When Rb3Sc3ZrSe8 (space group R-3m) is calculated with r²SCAN+rVV10, the minimum Sc–Se interatomic distance is 2.71 Å, the minimum Zr–Se interatomic distance is 2.72 Å and the minimum Rb–Se interatomic distance is 3.37 Å.
We ran DFT (r2SCAN) on RbAg2Ca2F7 (space group C2/m) and found that its minimum Ca–F interatomic distance is 2.20 Å, its minimum Ag–F interatomic distance is 2.36 Å and its minimum Rb–F interatomic distance is 3.02 Å.
We ran DFT (r2SCAN) on TaMnRhGa (space group F-43m) and found that its minimum Rh–Ga interatomic distance is 2.62 Å and its minimum Ta–Mn interatomic distance is 2.62 Å.
When YSc2S2 (space group R-3m) is calculated with DFT (r2SCAN), the minimum Sc–S interatomic distance is 2.60 Å and the minimum Y–S interatomic distance is 2.73 Å.
We ran DFT (r2SCAN) on Ba3Pt2Sn4 (space group C2/m) and found that its minimum Pt–Sn interatomic distance is 2.63 Å, its minimum Ba–Pt interatomic distance is 3.53 Å and its minimum Ba–Sn interatomic distance is 3.54 Å.
When BaNiBiAs (space group P4/nmm) is calculated with r²SCAN+rVV10, the minimum Ni–As interatomic distance is 2.40 Å, the shortest Bi–Bi distance is 3.07 Å and the minimum Ba–Ni interatomic distance is 3.41 Å.
We ran DFT (r2SCAN) on AgRuF7 (space group P21/c) and found that its minimum Ru–F interatomic distance is 1.83 Å and its minimum Ag–F interatomic distance is 2.03 Å.
When FrNaS (space group P4/nmm) is calculated with r²SCAN+rVV10, the minimum Na–S interatomic distance is 2.82 Å and the minimum Fr–S interatomic distance is 3.64 Å.
When Zr4NbFe5 (space group P4/mmm) is calculated with DFT (r2SCAN), the minimum Nb–Fe interatomic distance is 2.66 Å and the minimum Zr–Fe interatomic distance is 2.73 Å.
We ran DFT (r2SCAN) on VFe4Pt (space group F-43m) and found that its shortest Fe–Fe distance is 2.37 Å, its minimum Fe–Pt interatomic distance is 2.80 Å and its minimum V–Fe interatomic distance is 2.80 Å.
When Co3OF5 (space group Pm) is calculated with r²SCAN+U, the minimum Co–O interatomic distance is 1.73 Å and the minimum Co–F interatomic distance is 2.00 Å.
When C8H16Cl2O4Pu (space group P-1) is calculated with r²SCAN+rVV10, the minimum H–C interatomic distance is 1.09 Å, the minimum C–O interatomic distance is 1.44 Å, the minimum Pu–O interatomic distance is 1.74 Å, the minimum Pu–Cl interatomic distance is 2.67 Å and the minimum H–Cl interatomic distance is 2.69 Å.
We ran DFT (r2SCAN) on Ca5In2 (space group Ibam) and found that its minimum Ca–In interatomic distance is 3.23 Å.
When HfAg3Zn12 (space group P4/mmm) is calculated with DFT (r2SCAN), the shortest Zn–Zn distance is 2.66 Å, the minimum Ag–Zn interatomic distance is 2.68 Å and the minimum Hf–Zn interatomic distance is 2.80 Å.
We ran DFT (r2SCAN) on CdPuF5 (space group C2/c) and found that its minimum Cd–F interatomic distance is 2.17 Å and its minimum Pu–F interatomic distance is 2.23 Å.
We ran r²SCAN+U on Ca4FeO5 (space group C2/m) and found that its minimum Fe–O interatomic distance is 2.14 Å and its minimum Ca–O interatomic distance is 2.30 Å.
We ran r²SCAN+rVV10 on Ba3In2Sb4 (space group C2/c) and found that its minimum In–Sb interatomic distance is 2.83 Å and its minimum Ba–Sb interatomic distance is 3.40 Å.
We ran DFT (r2SCAN) on La3Pd4Zn2 (space group C2/m) and found that its minimum Pd–Zn interatomic distance is 2.54 Å and its minimum La–Pd interatomic distance is 3.03 Å.
We ran r²SCAN+U+rVV10 on K2Fe2O(C2O4)2Cl2·4H2O (space group Fdd2) and found that its minimum H–O interatomic distance is 0.97 Å, its minimum C–O interatomic distance is 1.25 Å, its minimum Fe–O interatomic distance is 1.81 Å, its minimum H–Cl interatomic distance is 2.22 Å and its minimum K–O interatomic distance is 2.72 Å.
When Rh2VAl (space group P4/mmm) is calculated with DFT (r2SCAN), the minimum Rh–Al interatomic distance is 2.57 Å and the minimum Rh–V interatomic distance is 2.65 Å.
When La2AuSb4 (space group P-4m2) is calculated with r²SCAN+rVV10, the minimum Au–Sb interatomic distance is 2.70 Å, the shortest Sb–Sb distance is 3.18 Å and the minimum La–Au interatomic distance is 3.30 Å.
When Pr5C2Br8 (space group P-1) is calculated with r²SCAN+rVV10, the shortest C–C distance is 1.40 Å, the minimum Pr–C interatomic distance is 2.31 Å and the minimum Pr–Br interatomic distance is 2.89 Å.
When Cr2Pd3Pt3 (space group Pmmm) is calculated with DFT (r2SCAN), the minimum Cr–Pt interatomic distance is 2.75 Å, the shortest Pd–Pd distance is 2.75 Å, the minimum Pd–Pt interatomic distance is 2.75 Å and the shortest Pt–Pt distance is 2.75 Å.
When La6ScTe8 (space group R-3) is calculated with r²SCAN+rVV10, the minimum Sc–Te interatomic distance is 2.99 Å and the minimum La–Te interatomic distance is 3.18 Å.
When La3SiSb (space group Cmmm) is calculated with r²SCAN+rVV10, the minimum La–Si interatomic distance is 3.08 Å and the minimum La–Sb interatomic distance is 3.22 Å.
We ran DFT (r2SCAN) on CaAgAl3 (space group Cmcm) and found that its minimum Ag–Al interatomic distance is 2.57 Å and its minimum Ca–Al interatomic distance is 3.20 Å.
We ran DFT (r2SCAN) on Y8CP3S4 (space group R-3m) and found that its minimum Y–C interatomic distance is 2.59 Å, its minimum Y–P interatomic distance is 2.75 Å and its minimum Y–S interatomic distance is 2.80 Å.
When Mg2Ta2FeCoIr2 (space group P-4m2) is calculated with DFT (r2SCAN), the minimum Ta–Fe interatomic distance is 2.66 Å, the minimum Ta–Ir interatomic distance is 2.66 Å, the minimum Mg–Co interatomic distance is 2.67 Å and the minimum Mg–Ir interatomic distance is 2.67 Å.
When (ClO2)GeF5 (space group C2221) is calculated with r²SCAN+rVV10, the minimum Cl–O interatomic distance is 1.41 Å and the minimum Ge–F interatomic distance is 1.74 Å.
We ran r²SCAN+rVV10 on TlH2Br3 (space group C2/c) and found that its minimum H–Br interatomic distance is 1.53 Å and its minimum Tl–Br interatomic distance is 3.23 Å.
We ran r²SCAN+rVV10 on ordered Sr1.5Ca0.5Pd (space group C2/m) and found that its shortest Pd–Pd distance is 2.84 Å, its minimum Ca–Pd interatomic distance is 2.97 Å and its minimum Sr–Pd interatomic distance is 3.07 Å.
We ran r²SCAN+U on Ac3NiGa2O9 (space group P-3m1) and found that its minimum Ga–O interatomic distance is 1.96 Å, its minimum Ni–O interatomic distance is 1.97 Å and its minimum Ac–O interatomic distance is 2.75 Å.